Simulation summary

gallium(III) antimonide (space group F-43m, no. 216), slip by 1/6[11-2] on (111), in the glide set, under 2% tensile biaxial strain in the plane by PBEsol on r2SCAN geometries (remark: not checked against measurements) -> unstable SFE with out-of-plane relaxation only 977 mJ/m², generalised stacking fault energy at complete slip, with relaxation restricted to the normal direction 57.4 mJ/m²
AlN (space group P63mc), slip by 1/3[1-100] on (0001), in the glide set, with 2×10²⁰ free holes per cm³ by PBEsol on r2SCAN geometries (remark: not checked against measurements) -> unstable SFE with out-of-plane relaxation only 2265 mJ/m², generalised stacking fault energy at complete slip, with relaxation restricted to the normal direction 192 mJ/m²